Calculated properties

At the r²SCAN level, an O atom (bonded to 2 In, 1 Ga and 1 Zn; 3.27 Å from the defect) at an O vacancy holding one H (charge -1; as H on metal; the missing O was bonded to 1 Ga and 3 Zn; nearest metals Zn at 2.0 Å, Ga at 2.0 Å, In at 2.1 Å, Zn at 2.8 Å and Ga at 2.9 Å) in amorphous InGaZnO4 quenched at 3 K/ps (remark: such values missed their lab check; a learned potential made the glass; metals trap two of the electrons, and in HSE06 such forms are almost never as stable as charge +1) shows a quadrupole coupling C_Q of ¹⁷O of 3.74 MHz and a field-gradient asymmetry η of 0.69.